DFT results

According to r2SCAN+rVV10, the reaction Ge-Se + HF → Ge-F + H-Se of one molecule with one Ge-Se bond in GeSe (amorphous) (initial state with the molecule next to one representative site: d(Ge–Se) = 2.4 Å, ∠Ge–Se–Ge = 98°, attacked Ge neighbors 4 Se, leaving Se neighbors 2 Ge) (remark: a learned potential made the glass) has a Ge–Se distance (attacked atom to leaving atom) of 2.41 angstrom, a distance of the molecule's fluorine atom from the attacked germanium atom of 4.05 angstrom, a separation of the migrating hydrogen from the molecule-derived fluorine of 0.96 angstrom and a separation between the departing selenium and the hydrogen being transferred of 2.19 angstrom.